harmonic transition-state theory on RPBE//rev-vdW-DF2 run on surface reaction Si3H8(a) → SiH3SiH2(a) + SiH3(a) on NiSi(010) terminated by both Ni and Si atoms (cell with b < a < c) (remark: a pose with a barely broken bond is lower) finished: log10 of the backward rate constant in site⁻¹ s⁻¹ at 300 °C and unit coverages = -1.2
harmonic transition-state theory on r2SCAN+rVV10//rev-vdW-DF2 run on reaction AlH(hfac)* → Al(hfac)* + H* on Ir(111), hfac: hexafluoroacetylacetonate (remark: the same calculation in rev-vdW-DF2 missed its lab check on barriers; no saddle was found on the path) finished: log10 of the backward rate constant in site⁻¹ s⁻¹ at 300 °C and unit coverages = 13.1
harmonic transition-state theory on RPBE//rev-vdW-DF2 run on dissociation of adsorbed SiH3CH3 into adsorbed SiH2CH3 and adsorbed H on the Si-terminated (011) surface of PtSi (b < a < c setting) precovered with 15.8 Si per nm², slab cell with a surface area of 1.58 nm² (remark: the surface itself rearranges; the layer rearranges into a lower form than its reference; an adsorbed state may be short-lived; the search may have missed a lower arrangement of the layer) finished: log10 of the backward rate constant in site⁻¹ s⁻¹ at 300 °C and unit coverages = -3.7
harmonic transition-state theory on rev-vdW-DF2 run on reaction Ru(CH2CHCHCH2)(PhEt)* + O* → Ru(PhEt)* + CH2CHCHCH2O* on Ru(10-11), PhEt: ethylbenzene (remark: this method missed its lab check on barriers; the barrier may be far too high, as the path may not begin at the reactant's lowest pose; an earlier saddle may be higher) finished: log10 of the backward rate constant in site⁻¹ s⁻¹ at 300 °C and unit coverages = 1.2